First-principles data

compound; symmetry; system; method; remark; result
trigonal In₂GaP₂As; #164; neutral vacancy on the phosphorus sublattice, 24-atom cell; r²SCAN; -; electronic DOS in a window of about ±0.4 eV centered on the Fermi energy 0.329 states/eV per atom
tetragonal EuRu₂P₂; #139; osmium substituting for ruthenium, 1 in 10; MACE-MPA-0 (machine-learned potential); -; substitution energy 0.7 eV
tetragonal MoCo₂Ni; #119; (100) slab, 5.3 Å film; GGA-PBEsol; -; E_surf 3.2 J/m^2
cubic HfPdAgIn; #216; -; PET-OMAD-S (machine-learned potential); -; "G_VRH 33.56 GPa; modulus of elasticity (Hill average) 92.84 GPa; single-crystal elastic constant C11 147.4 GPa; single-crystal elastic constant C12 125.3 GPa; single-crystal elastic constant C44 67.57 GPa; polycrystalline Poisson's ratio ν (Hill average) 0.383"
tetragonal CoCu₈; #139; (001) slab, 5.3 Å film; HSE; -; workfunction 4.4 eV
Ta3Si5C8; Pm; B substituting for Si (site 3 of 5), 1 in 10; r2SCAN+SOC; -; electronic DOS in a window of about ±0.4 eV centered on the Fermi energy 0.317 states/eV per atom
GaAlSeS; P-3m1; -; r²SCAN; -; conduction-band effective mass 0.54 m_0
monoclinic KYSiSe₃S; #4; -; r²SCAN; -; formation energy referenced to the P21 phases of KYSiS₄ and KYSiSe₄ -1.095 meV/atom
monoclinic Ti₂Mo₃Si₄; #14; antimony substituting for silicon (next to 4 Mo, 1 Si and 4 Ti), 1 in 16; PET-OMat-S (machine-learned potential); -; substitution energy 1.9 eV
purple gold (AuAl₂); -; lithium substituting for aluminum, 1 in 32; DFT-LDA; doubtful: it includes the strain energy of another functional's geometry; substitution energy 0.2 eV
niggliite (PtSn); -; chromium substituting for tin, 1 in 16; r²SCAN; -; "electronic DOS in a window of about ±0.4 eV centered on the Fermi energy 0.375 states/eV per atom; spin polarization near E_F 7.31 %; total magnetic moment per cell 4.111 μ_B; largest single-site spin moment (m_max) 3.807 μ_B"
Y4Sb3Te; Cmmm; -; GGA-PBEsol; -; electronic DOS in a window of about ±0.4 eV centered on the Fermi energy 0.271 states/eV per atom